Simulation summary

Formula & Theory & Shortest film–substrate distance [Å] \\
\hline
Fm-3m Mg2Si(110) on P6222 CrSi2(10-10) & r²SCAN+rVV10 & 2.25 \\